Crystal & Symmetry & System & Functional & Compression modulus [GPa] \\
\hline
Cu3Li & Pm-3m & - & optB86b-vdW & 99 \\
Nb4C3P & R-3m & - & DFT (r2SCAN) & 260 \\
NbMnNiAl & F-43m & with the lattice vectors of NbMnIrAl & DFT-PBEsol & 153 \\
W3RuS4 & P-1 & - & MACE-MPA-0 (machine-learned potential) & 143 \\
Mn3FeNi4 & P4/mmm & - & rVV10 & 162 \\
ZrHfSi & I4/mmm & - & PET-OMat-S (machine-learned potential) & 119 \\
AuGaS2 & P42/m & with the lattice vectors of AuAlS2 & DFT (r2SCAN) & 15 \\
Ag2AlGaO4 & R-3m & - & MACE-MPA-0+D3(BJ) (machine-learned potential) & 155 \\
ordered LuTe0.5S0.5 & R3m & - & DFT (r2SCAN) & 86 \\
InAg2SnBi & C2/m & - & MACE-MPA-0 (machine-learned potential) & 42 \\
ZnSiPBi & Cc & - & DFT (r2SCAN) & 66 \\
ordered Al0.5In0.5S & R3m & - & DFT (LDA) & 65 \\
TlRbK2Cl4 & P2/m & - & DFT-PBEsol & 19 \\
Y2ScInN4 & Fmmm & - & PET-OMat-S (machine-learned potential) & 163 \\
In2SnSTe2 & P3m1 & - & PET-MAD-S 1.6 (machine-learned potential) & 31 \\
In3GaP2Sb2 & Cm & - & PET-MAD-S 1.6+D3(BJ) (machine-learned potential) & 55 \\